DFT results

| Compound | System | Theory | Remark | Result |
|---|---|---|---|---|
| hydroxylated α-cristobalite SiO$_{2}$(101) (single silanols, 4.9 OH/nm²) | reaction Al-O-H* + Zr(NMe2)4 → Al-O-Zr(NMe2)3* + HNMe2 (next cycle's ligand exchange; following O-H* + AlMe3 → O-AlMe2* + CH4 and then O-AlMe2* + H2O → O-AlMe(OH)* + CH4 and then O-AlMe(OH)* + H2O → O-Al(OH)2* + CH4; the grafted Al is bonded to one O and one OH of the surface), 1.63 nm² cell | r²SCAN+rVV10 | this method missed its lab check on barriers; a lower path may exist; other bonds change too; the starting surface has a lower form | activation energy E$_{a}$ measured from the adsorbed state 0.55 eV; relative energy of the TS (separated reactants = 0) -1.72 eV; E$_{a}$,rev (from adsorbed products) 1.29 eV; overall barrier for reaction and desorption, taken as the largest uphill energy difference from any earlier to any later state 1.83 eV |
| otherwise Cl-covered Ge(001)-2×1 | reaction SnH4(g) → SnH3* + H* (dissociative adsorption) at the two atoms of one dimer (bare Ge and bare Ge), 2.56 nm² cell | HSE06-D3(BJ)//r²SCAN+rVV10 | r2SCAN+rVV10 missed its lab check on barriers | E$_{a}$ from the adsorbed state 0.24 eV; saddle-point energy relative to the separated reactants -0.78 eV; E$_{a}$,rev 1.47 eV |